Computed values

Pb2GeS4 (P21) by r²SCAN => ion-clamped dielectric constant 7.78
Ge1 Ir6 P2 (#139) by r²SCAN, from the optical spectrum => ω_p,intra 7.79 eV
LuCd2 (P6/mmm) by r²SCAN => crystallographic density D_x 9.60 g/cm3, decomposition energy (negative if stable) -16 meV atom⁻¹, atomization energy per atom 2.45 eV/atom, N(E_F) 0.57 per eV per atom
Ba2 Mg2 S3 Se1 (#12) by r²SCAN+rVV10 => net magnetization 0.00 μ_B/atom
chalcopyrite AgGaSe₂ by r²SCAN+rVV10 => calculated E_P at the smallest direct gap 2.75 eV, calculated absorption onset relative to the band gap 0.27 eV
Sc-Fe-Ga compound ScFeGa₅ (#123) by r²SCAN => crystallographic density D_x 6.58 g/cm3, decomposition energy (negative if stable) -12 meV atom⁻¹, atomization energy per atom 3.63 eV/atom, N(E_F) 0.26 per eV per atom
Cl2 La3 Si3 (#12) by r²SCAN+rVV10 => highest plasma frequency ω_p in any direction 2.84 eV, plasma frequency anisotropy ω_p,max/ω_p,mid 2.1
calcium yttrium selenide (CaYSe₄) (#99) by optB86b-vdW => ΔE_f -1.49 eV/atom
Br2 Co1 O3 Sb2 (#2) by r²SCAN+rVV10 => V/N 20.2 Å^3/atom
cesium tantalum oxide (CsTaO₃) (#160) by r²SCAN => ion-clamped dielectric constant (r²SCAN) 4.60
IrI3 (Cmcm), no spin by r²SCAN+rVV10 => V/N 32.1 Å^3/atom
PdPtP4 (P-1) by r²SCAN => crystallographic density D_x 7.10 g/cm3, decomposition energy (negative if stable) 191 meV atom⁻¹, atomization energy per atom 4.34 eV/atom, N(E_F) 0.13 per eV per atom
lithium magnesium hafnium nitride (Li₂Mg₄Hf₉N₁₄) (#166) by r²SCAN+rVV10 => crystallographic density D_x 9.96 g/cm3, decomposition energy (negative if stable) 20 meV atom⁻¹, atomization energy per atom 6.51 eV/atom, N(E_F) 0.06 per eV per atom
YP5O14 (C2/c) by r²SCAN => crystallographic density D_x 3.02 g/cm3, decomposition energy (negative if stable) -22 meV atom⁻¹, atomization energy per atom 5.58 eV/atom
cesium mercury carbide (Cs₆HgC₄₈) (#191) by r²SCAN, from the optical spectrum => ω_p,intra 3.54 eV
TiTaH4 (I41/amd) by PBEsol, at 300 K with vibrations => V(300 K) from PBEsol including phonons 7.47 Å^3/atom
calcium europium tin chloride (CaEuSnCl₆) (#156) by r²SCAN+rVV10 (remark: the magnetic order is undecided) => net magnetization 0.78 μ_B/atom
Na-Pt-Ga compound NaPtGa₂ (#225) by anisotropic Eliashberg theory in PBEsol => T_c (aniso. Eliashberg) 0.6 K
Br2 I1 Se1 (#44), wavelength: 633, thickness: 10 by r²SCAN => minimum plasma energy over polarizations 0.19 eV, intermediate-to-maximum principal plasma frequency ratio 0.07, optical transmission window width above the lowest-energy plasmon 3.29 eV, 633 nm reflectivity 53 %, plasmonic FOM (−Re ε/Im ε) at 633 nm 0.00, L* 78
Sb2 Se2 Te1 (#8) by rev-vdW-DF2 => calculated smallest direct band-gap energy E_g,dir 0.53 eV
KLiWO4 (P63) by r²SCAN => calculated smallest direct band-gap energy E_g,dir 5.27 eV
copper gallium aluminum selenide (Cu₂GaAlSe₄) (#82) by r²SCAN => crystallographic density D_x 5.16 g/cm3, decomposition energy (negative if stable) 1 meV atom⁻¹, atomization energy per atom 3.70 eV/atom
lutetium osmium silicide (LuOs₂Si₂) (#139) by r²SCAN => integrated solar absorptance A_sol of an optically flat surface 47 %, plasmonic FOM (−Re ε/Im ε) at 633 nm 0.08, 633 nm reflectivity 41 %, light transmittance τ_v of a layer of thickness 10 nm under daylight illumination 47 %, polarised reflectance contrast ΔR at 633 nm 21 points, intermediate-to-maximum principal plasma frequency ratio 0.86
ottemannite Sn₂S₃ by r²SCAN => effective mass of electrons 0.57 m_e